Q: What does r²SCAN on r²SCAN+rVV10 geometries give for a surface Pt atom (bonded to 9 Pt, and to 2 C of the adsorbate; 0.2 Å above the adsorbate-free surface's top heavy atom) beside intact adsorbed hexafluoroacetylacetone (enol) on bare Pt(111) surface (θ = 0.94 nm⁻²)?
A: The ground-state Bader charge of Pt is 0.03 e and the Bader atomic charge q(Pt) in the core-hole final state, hole charge counted is 0.08 e.

Task: estimate the DFT-r2SCAN result for Pt on W's site in amorphous W2C (mean over sites) (remark: a learned potential made the glass).
Answer: electrons lost by Pt according to Bader charge analysis -0.69 e, volume of the Bader basin of Pt 17.6 Å³, magnetic moment of the platinum atom, m(Pt) 0 μ_B and distance between Pt and the closest atom 2.22 angstrom

Task: estimate the DFT-r2SCAN result for the Pt_N defect in NbN (niobium mononitride) (space group P-6m2).
Answer: QTAIM atomic charge q(Pt) -1.10 e, Pt site moment, m(Pt) 0 μ_B, V_rel 17.6 Å³, minimum Pt-Nb distance 2.42 angstrom and minimum Pt-N distance 2.95 angstrom

Q: What does DFT-r2SCAN give for amorphous Ru37Ta37N26 with one added Pt atom (initial guess: largest voids, structure relaxed, mean across sites) (remark: a learned potential made the glass)?
A: The electrons lost by Pt at the lowest-barrier hop's transition state (Bader analysis) is -1.13 e, the Bader atomic volume of Pt at the saddle point of the lowest-barrier jump is 21.0 Å³, the Pt magnetic moment at the saddle point of the easiest hop is 0 μ_B and the distance between Pt and the closest neighboring atom at the saddle point of the lowest-barrier jump is 2.36 angstrom.